First-principles data

At the HSE06+D3 level, NaLiTe (P4/nmm) shows a theoretical direct gap E_g^dir of 3.40 eV, a mass per unit volume of 3.50 g cm⁻³ and a decomposition energy (negative if stable) of 80 meV per atom.